Crystal	System	Method	Remark	Binding energy E_b of the hafnium 4f7/2 level with respect to the vacuum level of the surface without adsorbates (calibrated to one measured line) [eV]
bare monoclinic HfO2(001)	surface Hf atom (bonded to 4 O and 3 H, and to B of the adsorbate; 0.8 Å below the adsorbate-free surface's top heavy atom) beside reacted B2H6 (split into BH2 (on Hf and O) and BH4 (on Hf)), coverage 0.95 per nm²	HSE06 ΔSCF on r²SCAN+rVV10 geometries	its lab check passed, but had no case like this; the surface is metastable, as it has a lower form; its calibration, in a metal, may not carry over; other products may be lower; less sure for a transition metal in a compound	21.93